Computed values

Crystal & Space group & System & Functional & Remark & Result \\
\hline
Cd2ZnS3 & Imm2 & electron carriers & HSE06 with spin–orbit coupling & - & Seebeck coefficient α for a doping density of 1e+18/cm³ at 600 K -366 uV/K; Seebeck coefficient α for a doping density of 1e+19/cm³ at 600 K -180 uV/K; Seebeck coefficient α for a doping density of 1e+20/cm³ at 600 K -56 uV/K \\
Sr5As2P6 & C2/m & p-type carriers & HSE06 with spin–orbit coupling & - & Seebeck coefficient α for a doping density of 1e+18/cm³ at 600 K 657 uV/K; Seebeck coefficient α for a doping density of 1e+19/cm³ at 600 K 460 uV/K; Seebeck coefficient α for a doping density of 1e+20/cm³ at 600 K 269 uV/K; Seebeck coefficient α for a doping density of 1e+21/cm³ at 600 K 119 uV/K \\
NaSmS2 & R-3m & p-type carriers & HSE06 hybrid DFT & - & Seebeck coefficient α for a doping density of 1e+18/cm³ at 600 K 738 uV/K; Seebeck coefficient α for a doping density of 1e+19/cm³ at 600 K 540 uV/K; Seebeck coefficient α for a doping density of 1e+20/cm³ at 600 K 342 uV/K; Seebeck coefficient α for a doping density of 1e+21/cm³ at 600 K 155 uV/K \\
vlodavetsite (Ca2Al(SO4)2ClF2·4H2O) & - & p-type carriers & HSE06 with spin–orbit coupling & The holes are so heavy that they may hop rather than move in bands, which the calculation assumes & Seebeck coefficient α for a doping density of 1e+18/cm³ at 600 K 799 uV/K; Seebeck coefficient α for a doping density of 1e+19/cm³ at 600 K 601 uV/K; Seebeck coefficient α for a doping density of 1e+20/cm³ at 600 K 402 uV/K; Seebeck coefficient α for a doping density of 1e+21/cm³ at 600 K 202 uV/K \\
hafnium oxide & Pbca & electron carriers & HSE06 with spin–orbit coupling & - & Seebeck coefficient α for a doping density of 1e+18/cm³ at 600 K -643 uV/K; Seebeck coefficient α for a doping density of 1e+19/cm³ at 600 K -445 uV/K; Seebeck coefficient α for a doping density of 1e+20/cm³ at 600 K -254 uV/K; Seebeck coefficient α for a doping density of 1e+21/cm³ at 600 K -102 uV/K \\
GaAlSb2 & I-42d & electrons & HSE06 with spin–orbit coupling & - & Seebeck coefficient α for a doping density of 1e+18/cm³ at 600 K -586 uV/K; Seebeck coefficient α for a doping density of 1e+19/cm³ at 600 K -390 uV/K; Seebeck coefficient α for a doping density of 1e+20/cm³ at 600 K -213 uV/K; Seebeck coefficient α for a doping density of 1e+21/cm³ at 600 K -87 uV/K \\
1T-PtSe2 & P-3m1 & holes & HSE06 with spin–orbit coupling & - & Seebeck coefficient α for a doping density of 1e+18/cm³ at 600 K -107 uV/K; Seebeck coefficient α for a doping density of 1e+19/cm³ at 600 K -81 uV/K; Seebeck coefficient α for a doping density of 1e+20/cm³ at 600 K 96 uV/K \\
BaCdAsF & P4/nmm & electron carriers & HSE06 with spin–orbit coupling & - & Seebeck coefficient α for a doping density of 1e+18/cm³ at 600 K -458 uV/K; Seebeck coefficient α for a doping density of 1e+19/cm³ at 600 K -265 uV/K; Seebeck coefficient α for a doping density of 1e+20/cm³ at 600 K -108 uV/K \\